formula, case, functional, remark, result
gaseous IrOF3, name: trifluorooxoiridium, ωB97X-D3(BJ), -, θ_max(F–Ir–O) 148 degrees
amorphous HfO2 film surface carrying 6.7 fluorine atoms per nm², "ligand transfer F* + SiBr4 → Br* + SiFBr3, which hands Br to a top Hf atom (originally bonded to 5 F and 1 O), 1.19 nm² cell", RPBE//r²SCAN+rVV10, "not checked against measurements; one patch of a glass that a learned potential made; the surface is metastable, as it has a lower form", "adsorption energy E_ads prior to reaction, with negative values for exothermic adsorption 0.37 eV; overall reaction energy, separated reactants to separated products -0.13 eV; reaction energy to the adsorbed products, referenced to the separated reactants, excluding desorption 0.24 eV; product desorption energy -0.38 eV"
gaseous NbF4Cl, name: chlorotetrafluoroniobium, ωB97M-V without VV10//ωB97X-D3(BJ), -, net dipole moment 0.81 D
gaseous CoMe⁺, cation of: methylcobalt, ωB97M-V//ωB97X-D3(BJ), -, multiplicity of the most stable spin state 4
conversion of the ring species cyclo[CCCHCHCH]* to cyclo[CCCCHCH]* with release of H* onto Al/Ir-terminated IrAl(110), -, rev-vdW-DF2, not checked against measurements, reaction energy at infinite separation of the adsorbed species 1.17 eV
wurtzite AlN with In on 16.7% of the cation sites, "(0001) film at +2% biaxial strain, one quasi-random Al40In8N48 cell", r²SCAN+rVV10, -, ρ 4.044 g/cm^3; effective polar phonon frequency for E ⊥ c 599 1/cm; c-axis effective polar phonon wavenumber 558 1/cm
"fluorinated wurtzite ZnO(10-10), with 11.9 F per nm²", -, HSE06 ΔSCF on r²SCAN+rVV10 geometries, "its lab check passed, but had no case like this; the surface is metastable, as it has a lower form", vacuum-referenced O 1s XPS binding energy of the interior component at a depth of roughly 6 Å (calibrated to a single measured peak) 537.24 eV
[TaF4(OH)(H2O)] (solvent: water), "octahedral, singlet", B3LYP-D4/C-PCM with no outer waters, -, minimum Ta–F bond length 1.922 Å; length of the longest tantalum–fluorine bond 1.929 Å; Ta–OH bond length 1.840 Å; Ta–O distance to the aqua ligand 2.228 Å